First-principles data

rhombohedral Sc8GeSe4S3 [No. 166]; HSE; computed band gap 0.00 eV
CsSb4O6Br [P6/mmm]; HSE; computed band gap 3.76 eV
YbCmS3 [Cmcm]; HSE; computed band gap 1.54 eV
monoclinic Ca3Pd4Bi2 [No. 12]; HSE; computed band gap 0.00 eV